Simulation summary

WSTe (P3m1, #156), in the HfSTe lattice by rVV10 -> mean Fermi speed 1.544 10⁵ m/s
ordered Ga₁.₅Al₀.₅O₃ (R3, #146), ε_[112̄0] = +2.4%, uniaxial by PBEsol -> volume 9.5 Å³ per atom